Computed values

| Compound | Space group | System | Functional | Remark | Electron band mass [mₑ] | measured |
|---|---|---|---|---|---|---|
| C4H12F4O2Se2Sn2 | #2 | uniaxial strain ε = -1.2% along [100] | rVV10 | - | 1.25 | - |
| ScOI (scandium oxyiodide) | #12 | - | revTPSS | - | 1.50 | - |
| WO3 (tungsten trioxide) | #113 | - | optB88-vdW | doubtful | 0.35 | WO3 (P21/c): electron mass 0.9 m_e (298 K, approximate value) |
| InAl4NSb4 | #82 | 1 GPa | DFT-r2SCAN | - | 0.10 | - |